Simulation summary

AgCu2, (11-20) film, about 8 Å thick ({211} on the underlying cubic axes), with Al for the outermost Ag | HISS | calculated band gap: 0.00 eV
body-centered tetragonal In, substitutional niobium (NbIn), 1 in 32 | DFT (PBEsol) (remark: doubtful) | substitution energy: 1.13 eV
(110)-oriented monoclinic V<sub>3</sub>Rh<sub>7</sub> surface (space group C2/m, No. 12), 14.5 Å film | r2SCAN meta-GGA | work function: 4.62 eV
monoclinic Hf<sub>3</sub>S<sub>2</sub>Se<sub>3</sub>Te (space group Cm, No. 8), two-dimensional (2D) nanosheet, 2 layers | vdW-DF3-opt1 (remark: doubtful) | electron affinity: 5.07 eV
wurtzite-stannite MgCu<sub>2</sub>SiSe<sub>4</sub>, substitutional calcium impurity at the magnesium site (CaMg), 1 in 8 | M08-SO | calculated widest gap near the Fermi level: 4.318 eV | calculated gap between filled and empty levels: 4.318 eV
NbV4In (space group F-43m), neutral Nb vacancy, 24-atom cell | r2SCAN meta-GGA | mean outward shift of the defect site's first shell of neighbours: 0.023 Å | largest shift of a host atom: 0.037 Å
(11-20)-oriented rhombohedral Cd<sub>4</sub>HgSTe<sub>4</sub> surface (space group R3m, No. 160), 9.0 Å film | HISS | electron affinity: 3.81 eV
rhombohedral Ti<sub>2</sub>V<sub>2</sub>CrC<sub>5</sub> (space group R3m, No. 160), neutral vacant carbon site (Va<sub>C</sub>) (next to 3 Cr and 3 V), 40-atom cell, from the pure elements | DFT (PBEsol) (remark: doubtful: the cells may differ in a second way, such as a distortion that only some of them made, so their differences needn't come from the stated change) | defect formation energy: -0.96 eV
(001)-oriented orthorhombic TaV<sub>2</sub>Si<sub>6</sub> surface (space group C222, No. 21), 6.4 Å film | DFT (PBEsol) | density of states within about 0.2 eV of the Fermi level: 0.991 states/eV per atom
CdI2 (space group C2/m) | r²SCAN+D3(BJ) | calculated band gap: 2.73 eV [measured: CdI2 (phase not stated): band gap = 3.1 eV (bulk)]
AgH2SO5 (space group P-1), neutral Ag vacancy (site 1 of 2), 36-atom cell | HSE06 hybrid DFT (remark: doubtful: the cells may be in different spin or electronic states, so their differences needn't come from the stated change) | calculated widest gap near the Fermi level: 4.017 eV
(11-20)-oriented hexagonal Ti<sub>2</sub>PtCuAl<sub>2</sub> surface (space group P-6m2, No. 187), 6.5 Å film | HSE06 hybrid DFT | calculated band gap: 0.00 eV